Calculated properties

trigonal TiSnS₃Se (space group P3m1), bismuth-on-selenium substitution (Bi_Se), 1 in 4 by LDA (remark: doubtful: it includes the strain energy of another functional's geometry) → substitutional energy 1.61 eV
hexagonal zirconium(IV) carbide (ZrC) (space group P6₃/mmc), nitrogen-on-carbon substitution (N_C), 1 in 16 by PBEsol (remark: doubtful) → substitutional energy -2.87 eV
monoclinic InCu₇O₄ (space group C2/m), nitrogen-on-oxygen substitution (N_O) (3-fold site), 1 in 8 by revTPSS (remark: doubtful: it includes the strain energy of another functional's geometry) → substitutional energy 2.58 eV
orthorhombic ScPb₂TaO₆ (space group Amm2), copper-on-lead substitution (Cu_Pb), 1 in 8 by r2SCAN+rVV10 (remark: doubtful: it includes the strain energy of another functional's geometry) → substitutional energy 2.93 eV